At the r2SCAN meta-GGA level, the hexagonal lanthanum oxysulfide (10-11) surface in P-3m1 (12.4 Å film) shows a mean nearest-neighbor separation of 2.496 angstrom, an extent of the slab's atomic coordinates along the surface normal of 10.78 angstrom and a minimum atomic pair distance r_min of 2.307 angstrom.

According to GGA-PBE, the (11-20) surface of Cd2Hg2S3Se in P3m1 (6.4 Å film) has a mean nearest-neighbor separation of 2.507 angstrom, an extent of the slab's atomic coordinates along the surface normal of 4.708 angstrom and a minimum atomic pair distance r_min of 2.436 angstrom.

According to GGA-PBEsol, the BaGaLiP2 (100) surface in I-4m2 (4.0 Å film) has a mean nearest-neighbor separation of 2.460 angstrom, an extent of the slab's atomic coordinates along the surface normal of 5.950 angstrom and a minimum atomic pair distance r_min of 2.256 angstrom.

At the GGA-PBE level, the AgAl3La (100) surface in I4mm (13.1 Å film) shows a mean nearest-neighbor separation of 2.741 angstrom, an extent of the slab's atomic coordinates along the surface normal of 11.19 angstrom and a minimum atomic pair distance r_min of 2.551 angstrom.

At the GGA-PBEsol level, the CoGePdSi (001) surface in P21 (9.4 Å film) shows a mean nearest-neighbor separation of 2.348 angstrom, an extent of the slab's atomic coordinates along the surface normal of 8.585 angstrom and a minimum atomic pair distance r_min of 2.296 angstrom.

At the GGA-PBEsol level, a (11-20)-oriented film of LiInS2 (lithium indium sulfide) (about 8 Å thick (on the ordered crystal's own axes), with Se for the outermost S) shows a mean nearest-neighbor separation of 2.477 angstrom, a distance between the outermost atomic planes of 6.760 angstrom and a d_NN between a substituted site and the rest of the film of 2.520 angstrom.

According to GGA-PBEsol, the (11-20) surface of LiGdSe2 in R-3m (6.1 Å film) has a mean nearest-neighbor separation of 2.698 angstrom, an extent of the slab's atomic coordinates along the surface normal of 4.118 angstrom and a minimum atomic pair distance r_min of 2.574 angstrom.

According to GGA-PBE, the (001) surface of Pt in Fm-3m (9.9 Å film) has a mean nearest-neighbor separation of 2.776 angstrom, an extent of the slab's atomic coordinates along the surface normal of 7.811 angstrom and a minimum atomic pair distance r_min of 2.770 angstrom.

At the r2SCAN+D3(BJ) level, a nanosheet of α-platinum(IV) oxide in P-3m1 (1 layer) shows a mean nearest-neighbor separation of 2.035 angstrom, a distance between the outermost atomic planes of 1.896 angstrom and a unit-cell parameter a of 3.119 angstrom.

According to GGA-PBE, the (100) surface of CaBeTiPb2 in P4/nmm (4.5 Å film) has a mean nearest-neighbor separation of 2.720 angstrom, an extent of the slab's atomic coordinates along the surface normal of 2.966 angstrom and a minimum atomic pair distance r_min of 2.571 angstrom.

At the GGA-PBE level, the AlBN2 (11-20) surface in P3m1 (4.3 Å film) shows a mean nearest-neighbor separation of 1.612 angstrom, an extent of the slab's atomic coordinates along the surface normal of 3.264 angstrom and a minimum atomic pair distance r_min of 1.423 angstrom.

At the GGA-PBE level, the (010) surface of Nb2AsP in Cm (5.1 Å film) shows a mean nearest-neighbor separation of 2.487 angstrom, an extent of the slab's atomic coordinates along the surface normal of 3.795 angstrom and a minimum atomic pair distance r_min of 2.396 angstrom.

At the GGA-PBEsol level, the CLi2Sr2Te (100) surface in Pmn21 (4.1 Å film) shows a mean nearest-neighbor separation of 2.411 angstrom, an extent of the slab's atomic coordinates along the surface normal of 3.141 angstrom and a minimum atomic pair distance r_min of 2.123 angstrom.

According to DFT-LDA, the SeTeZn2 (11-20) surface in P3m1 (6.1 Å film) has a mean nearest-neighbor separation of 2.419 angstrom, an extent of the slab's atomic coordinates along the surface normal of 4.610 angstrom and a minimum atomic pair distance r_min of 2.348 angstrom.

According to GGA-PBE, the B2 MoW (110) surface in Pm-3m (9.0 Å film) has a mean nearest-neighbor separation of 2.679 angstrom, an extent of the slab's atomic coordinates along the surface normal of 6.630 angstrom and a minimum atomic pair distance r_min of 2.663 angstrom.

According to GGA-PBEsol, the Bi2GaIn (001) surface in P-4m2 (9.6 Å film) has a mean nearest-neighbor separation of 2.972 angstrom, an extent of the slab's atomic coordinates along the surface normal of 8.302 angstrom and a minimum atomic pair distance r_min of 2.947 angstrom.

According to GGA-PBE, the BiNa (110) surface in P4/mmm (4.9 Å film) has a mean nearest-neighbor separation of 3.228 angstrom, an extent of the slab's atomic coordinates along the surface normal of 2.645 angstrom and a minimum atomic pair distance r_min of 3.114 angstrom.

At the GGA-PBEsol level, the (11-20) surface of CaCdAsBr in P-6m2 (7.2 Å film) shows a mean nearest-neighbor separation of 2.693 angstrom, an extent of the slab's atomic coordinates along the surface normal of 5.263 angstrom and a minimum atomic pair distance r_min of 2.552 angstrom.

At the GGA-PBE level, the B2 iron rhodium (110) surface (8.5 Å film) shows a mean nearest-neighbor separation of 2.560 angstrom, an extent of the slab's atomic coordinates along the surface normal of 6.466 angstrom and a minimum atomic pair distance r_min of 2.512 angstrom.

According to GGA-PBEsol, a (001)-oriented film of B2NiTa (about 8 Å thick, with Pd for the outermost Ni) has a mean nearest-neighbor separation of 1.978 angstrom, a distance between the outermost atomic planes of 6.887 angstrom and a d_NN between a substituted site and the rest of the film of 2.169 angstrom.

According to PBE+D3(BJ), a nanosheet of MoNbSe4 in Pmmn (4 layers) has a mean nearest-neighbor separation of 2.546 angstrom, a distance between the outermost atomic planes of 22.27 angstrom and an average interlayer spacing of 6.278 angstrom.

According to PBE+D3(BJ), a sheet of BiSbSe2Te in R3m (3 layers) has a mean nearest-neighbor separation of 2.903 angstrom, a distance between the outermost atomic planes of 26.49 angstrom and an average interlayer spacing of 9.631 angstrom.

At the GGA-PBEsol level, the Co3Mo (111) surface in Pm-3m (6.1 Å film) shows a mean nearest-neighbor separation of 2.469 angstrom, an extent of the slab's atomic coordinates along the surface normal of 4.026 angstrom and a minimum atomic pair distance r_min of 2.466 angstrom.

According to GGA-PBE, the (10-10) surface of Co2NiSi6 in P-3m1 (6.6 Å film) has a mean nearest-neighbor separation of 2.292 angstrom, an extent of the slab's atomic coordinates along the surface normal of 5.380 angstrom and a minimum atomic pair distance r_min of 2.272 angstrom.

At the GGA-PBE level, the MgPb (110) surface in P4/mmm (15.7 Å film) shows a mean nearest-neighbor separation of 3.204 angstrom, an extent of the slab's atomic coordinates along the surface normal of 12.94 angstrom and a minimum atomic pair distance r_min of 3.185 angstrom.

According to GGA-PBE, the orthorhombic SnTi3 (001) surface (9.5 Å film) has a mean nearest-neighbor separation of 2.792 angstrom, an extent of the slab's atomic coordinates along the surface normal of 7.701 angstrom and a minimum atomic pair distance r_min of 2.758 angstrom.

At the GGA-PBEsol level, the (100) surface of MnFe5 in P2/m (4.8 Å film) shows a mean nearest-neighbor separation of 2.277 angstrom, an extent of the slab's atomic coordinates along the surface normal of 3.624 angstrom and a minimum atomic pair distance r_min of 1.977 angstrom.

At the GGA-PBEsol level, the CN2Ta3 (010) surface in Amm2 (13.7 Å film) shows a mean nearest-neighbor separation of 2.054 angstrom, an extent of the slab's atomic coordinates along the surface normal of 12.75 angstrom and a minimum atomic pair distance r_min of 1.969 angstrom.

According to GGA-PBEsol, the AlGa2Ta (100) surface in I-4m2 (5.7 Å film) has a mean nearest-neighbor separation of 2.690 angstrom, an extent of the slab's atomic coordinates along the surface normal of 3.915 angstrom and a minimum atomic pair distance r_min of 2.607 angstrom.

According to GGA-PBE, the Ge2PbSi (11-20) surface in P3m1 (8.5 Å film) has a mean nearest-neighbor separation of 2.521 angstrom, an extent of the slab's atomic coordinates along the surface normal of 7.503 angstrom and a minimum atomic pair distance r_min of 2.331 angstrom.

At the GGA-PBEsol level, the CdCoTe2 (11-20) surface in R3m (6.4 Å film) (remark: not the ground state; doubtful) shows a mean nearest-neighbor separation of 2.537 angstrom and a minimum atomic pair distance r_min of 2.204 angstrom.

According to GGA-PBEsol, the (110) surface of CsLi2Cl3 in Cmcm (14.6 Å film) has a mean nearest-neighbor separation of 2.506 angstrom, an extent of the slab's atomic coordinates along the surface normal of 13.33 angstrom and a minimum atomic pair distance r_min of 2.259 angstrom.